* rutile FeF2, -0.5% axial strain in the [001] direction: PBE mean transverse strain 0.213 %